Crystal, Space group, Functional, Bulk elastic modulus [GPa]
tau-boride U2Co21B6, -, r²SCAN, 235
Nb2S, C2/m, r²SCAN, 139